DFT results

With RPBE on rescaled PBEsol geometries, we obtain for cleavage through a sheet of Mg on Co sites in the (0001) plane of Co (space group P63/mmc) (4.78 Mg per nm² or 1 per 4 primitive cells of the plane, neutral cell, cut between atomic planes 1.98 Å apart) (remark: the same calculation in PBEsol missed its lab check) a change in relaxed cleavage energy per magnesium atom (energy of segregation from the crystal to the cleaved surface, negative means embrittlement) of -1.27 eV and a relaxed (W_sep − W_sep,pure)/W_sep,pure of -24.4 %.